DFT-r2SCAN predicts that CaAs$_{2}$ [P2$_{1}$/m] has a shortest distance from Ca to another atom of 3.040 Å.
DFT-r2SCAN predicts that Ca$_{2}$SiO$_{4}$ [C2/c] has a shortest distance from Ca to another atom of 2.241 Å.